r²SCAN predicts that Pt6BBi2 [C2/m] has a L* (CIELAB colour) of 82, a redness (a*) of -1, a CIELAB b* of 0.00 and a CIELAB chroma of 1. r2SCAN+U predicts that CrV5(PO4)6 [P1] has a pressure coefficient of the band gap dE_g/dP of 10.6 meV/GPa, a theoretical ∂E_g/∂(ln V) of -1.69 eV, a theoretical V(∂E_g^dir/∂V) of -1.75 eV, a volume dependence of the magnetic moment, ∂ln m/∂ln V of 0.26 and a bulk modulus of 160 GPa. r2SCAN+rVV10 gives InICl2 [P-1] a V/N of 32 Å^3/atom. r²SCAN gives Hf3Zr3CoAl2 [P-62m] a Zr quadrupolar coupling magnitude of 37.4 MHz, a highest ν_NQR(Zr) of 10.9 MHz, a V_zz(Co) of 9.72 ×10²¹ V/m², an EFG asymmetry parameter η at the Co site of 0.00, a Co quadrupolar coupling magnitude of 98.7 MHz and a highest ν_NQR(Co) of 21.1 MHz. r²SCAN gives RbAu4Ga4 [I4/m] a L* (CIELAB colour) of 84, a redness (a*) of -3, a CIELAB b* of 0.00 and a CIELAB chroma of 3. r²SCAN predicts that Heusler Co2MnGa [Fm-3m] has a real part of the dielectric constant at a wavelength of 633 nm of 13 and an imaginary part of the relative permittivity at 633 nm of 17. r²SCAN gives La2IrGe3 [Fmmm] a L* (CIELAB colour) of 74, a redness (a*) of 1, a CIELAB b* of 2 and a CIELAB chroma of 2. r²SCAN gives TlBi(SO4)2 [R-3] a V_zz(Tl) of 4.96 ×10²¹ V/m², an EFG asymmetry parameter η at the Tl site of 0.00, a V_zz(Bi) of -2.89 ×10²¹ V/m², an EFG asymmetry parameter η at the Bi site of 0.00, a Bi quadrupolar coupling magnitude of 29.5 MHz and a highest ν_NQR(Bi) of 4.92 MHz. r²SCAN gives Co21Al2B6 [Fm-3m] a site-projected magnetic moment of Al of -0.06 Bohr magnetons and a site-projected magnetic moment of B of -0.10 Bohr magnetons. r²SCAN predicts that L21 Co2FeAl has a compression modulus of 205 GPa. r²SCAN gives BaPtZn3 [Imma] an elastic tensor component C11 of 79.3 GPa, an elastic tensor component C12 of 30.1 GPa, an elastic tensor component C13 of 74.4 GPa, an elastic tensor component C22 of 125 GPa, an elastic tensor component C23 of 31.0 GPa and an elastic tensor component C33 of 100 GPa. r2SCAN+rVV10 gives Cs2ZnPdCl6 [I4/mmm] a number of electrons in occupied 5p states per Cs atom of 6.0, a VBM-referenced center of mass of the occupied Cs 5p partial DOS of -6.86 eV, a number of electrons in occupied 3d states per Zn atom of 10, a VBM-referenced center of mass of the occupied Zn 3d partial DOS of -6.50 eV, a number of electrons in occupied 4d states per Pd atom of 8.8 and a VBM-referenced center of mass of the occupied Pd 4d partial DOS of -1.67 eV.